Computed values

PBE+D3 predicts that an isolated sheet of In2S3 has an average in-plane Young's modulus of the sheet of 84.46 N/m.
PBE gives an isolated sheet of I2Pb an average in-plane Young's modulus of the sheet of 13.33 N/m.
PBE predicts that an isolated sheet of Bi2STe2 has an average in-plane Young's modulus of the sheet of 51.23 N/m.
PET-OMAD-S (machine-learned potential) predicts that an isolated sheet of ReSSe has an average in-plane Young's modulus of the sheet of 87.13 N/m.
SevenNet-l3i5 (machine-learned potential) gives an isolated sheet of As an average in-plane Young's modulus of the sheet of 28.85 N/m.
PET-OMat-S (machine-learned potential) predicts that a sheet of WSTe has an average in-plane Young's modulus of the sheet of 103.2 N/m.
PET-OMat-S (machine-learned potential) predicts that an isolated sheet of Se2Sn has an average in-plane Young's modulus of the sheet of 51.62 N/m.
PET-OMAD-S (machine-learned potential) predicts that an isolated sheet of GaTe has an average in-plane Young's modulus of the sheet of 54.58 N/m.
LDA gives a sheet of ZrS2 an average in-plane Young's modulus of the sheet of 78.30 N/m.
PBEsol gives a sheet of CdCl2 an average in-plane Young's modulus of the sheet of 27.17 N/m.
LDA gives a sheet of ScSnSbTe4 an average in-plane Young's modulus of the sheet of 82.34 N/m.
PW91 gives a sheet of Ga2SeS an average in-plane Young's modulus of the sheet of 71.07 N/m.